First-principles data

Within LDA on r2SCAN+rVV10 geometries, a freestanding (001)-oriented film of GeO2 in the α-PbO2 structure (Pbcn, 6 cation layers thick) (indexed on a 4.3 × 5.3 × 4.8 Å cell, 2×1 cell, with 5 H2O taken up on each face per 46 Å² cell) (remark: not checked against measurements) is found to have an energy relative to the bulk rutile (P42/mnm) phase and free H2O at 0 K of -240.5 meV per cation and an energy of the crystal that it was cut from relative to the bulk rutile (P42/mnm) phase of 91.3 meV per cation.